Simulation summary

compound & symmetry & theory & result \\
\hline
VCoSi & F-43m & r2SCAN meta-GGA & valence-band separation Ev1 − Ev2 0.00 eV \\
SnVF2 & C2/m & r2SCAN+U+rVV10 & 5s-projected local density of states at the Fermi level per eV per tin atom 0.072; 5p-projected local density of states at the Fermi level per eV per tin atom 0.55; 3d-projected local density of states at the Fermi level per eV per vanadium atom 0.011; 2p-projected local density of states at the Fermi level per eV per fluorine atom 0.003 \\
SrFeN₂ & P-1 & r2SCAN meta-GGA & electron effective mass m* 3.30 m₀ \\
AgRh(SO4)2 & C2/m & r2SCAN meta-GGA & number of electrons in occupied 4d states per Ag atom 9.9; normalized first moment of the occupied Ag 4d projected density of states about the VBM -1.07 eV; number of electrons in occupied 4d states per Rh atom 7.3; normalized first moment of the occupied Rh 4d projected density of states about the VBM -2.32 eV; number of electrons in occupied 3p states per S atom 1.2; normalized first moment of the occupied S 3p projected density of states about the VBM -7.66 eV \\
RbNaNpO₄ & I4mm & r2SCAN meta-GGA & density of states effective mass for electrons 7.4 m₀; electron effective density of states (Nc) at 300 K 5e+20 cm⁻³; energy offset of the next same-spin conduction band 0.00 eV; DOS effective mass m*_DOS (holes) 42 m₀; valence band effective density of states Nv at 300 K 6.8e+21 cm⁻³; valence-band separation Ev1 − Ev2 within the VBM spin channel 0.53 eV \\
RbCaVF₆ & Imma & HSE06 hybrid DFT & calculated VBM–CBM gap 3.63 eV \\
K₃AuBr₂ & I4/mmm & r2SCAN+rVV10 & ΔHf -1.36 eV atom⁻¹ \\
TiAl₂Ge & I4/mmm & r2SCAN meta-GGA & R(450 nm) 60 %; R(550 nm) 56 %; R(633 nm) 59 %; R(650 nm) 59 % \\
NpSb & P4/mmm & r2SCAN+rVV10 & absorptive part ε2 of the interband dielectric function averaged from 800 to 2500 nm 25 \\
SrCa2Ga6 & P6/mmm & r2SCAN meta-GGA & average net Bader charge per Sr atom 1.37 e; average net Bader charge per Ca atom 1.42 e; average net Bader charge per Ga atom -0.70 e \\
FePdSbO₆ & P-31c & HSE06 hybrid DFT & calculated VBM–CBM gap 2.76 eV \\
MnTiTe₄ & P2/m & r2SCAN+rVV10 & ΔHf -0.59 eV atom⁻¹ \\